When the surface reaction AlHCl$_2$_ads → AlHCl_ads + Cl_ads on single-crystal Rh(111) is calculated with rev-vdW-DF2, the Al-Cl separation at the saddle point for the dissociating bond is 2.39 Å, the imaginary frequency of the transition state (magnitude, rigid slab) is 51 cm^-1, the transition-state net Bader charge of the adsorbate is 0.52 e and the ZPE correction to E$_a$,fwd is -0.01 eV.
When AlH$_2$Cl(ads) → AlH$_2$(ads) + Cl(ads) on Al$_3$Sc(111) with mixed Al/Sc termination is calculated with rev-vdW-DF2 (remark: the saddle has no imaginary mode on a rigid slab), the Al-Cl separation at the saddle point for the dissociating bond is 2.39 Å, the transition-state net Bader charge of the adsorbate is -0.73 e and the ZPE correction to E$_a$,fwd is -0.02 eV.
We ran rev-vdW-DF2 on AlCl$_2$(ads) → AlCl(ads) + Cl(ads) on IrAl(110) with mixed Al/Ir termination and found that its Al-Cl separation at the saddle point for the dissociating bond is 2.67 Å, its imaginary frequency of the transition state (magnitude, rigid slab) is 100 cm^-1, its transition-state net Bader charge of the adsorbate is 0.49 e and its ZPE correction to E$_a$,fwd is -0.01 eV.
When the surface reaction AlHCl_ads → AlH_ads + Cl_ads on single-crystal Ru(0001) is calculated with rev-vdW-DF2, the Al-Cl separation at the saddle point for the dissociating bond is 2.56 Å, the imaginary frequency of the transition state (magnitude, rigid slab) is 63 cm^-1, the transition-state net Bader charge of the adsorbate is 0.35 e and the ZPE correction to E$_a$,fwd is -0.01 eV.
When the reaction Al(iPr-amd)Cl2* → Al(iPr-amd)Cl* + Cl* on Al-terminated θ-CuAl2(001) (iPr-amd: N,N'-diisopropylacetamidinate) is calculated with rev-vdW-DF2, the Al-Cl separation at the saddle point for the dissociating bond is 3.92 Å, the imaginary frequency of the transition state (magnitude, rigid slab) is 27 cm^-1, the transition-state net Bader charge of the adsorbate is -1.99 e and the ZPE correction to E$_a$,fwd is -0.02 eV.
When the reaction AlCpCl* → Al(Cp)* + Cl* on Al-terminated Al3Ta(110) is calculated with rev-vdW-DF2, the Al-Cl separation at the saddle point for the dissociating bond is 3.27 Å, the imaginary frequency of the transition state (magnitude, rigid slab) is 52 cm^-1, the transition-state net Bader charge of the adsorbate is -0.90 e and the ZPE correction to E$_a$,fwd is -0.01 eV.
We ran rev-vdW-DF2 on AlClI(ads) → AlI(ads) + Cl(ads) on RhAl(110) with mixed Al/Rh termination (remark: a lower path, on which other bonds change too, may exist) and found that its Al-Cl separation at the saddle point for the dissociating bond is 2.69 Å, its imaginary frequency of the transition state (magnitude, rigid slab) is 49 cm^-1, its transition-state net Bader charge of the adsorbate is 0.30 e and its ZPE correction to E$_a$,fwd is -0.01 eV.
We ran rev-vdW-DF2 on the surface reaction AlHCl_ads → AlH_ads + Cl_ads on single-crystal Cu(111) and found that its Al-Cl separation at the saddle point for the dissociating bond is 3.11 Å, its imaginary frequency of the transition state (magnitude, rigid slab) is 62 cm^-1, its transition-state net Bader charge of the adsorbate is 0.40 e and its ZPE correction to E$_a$,fwd is -0.02 eV.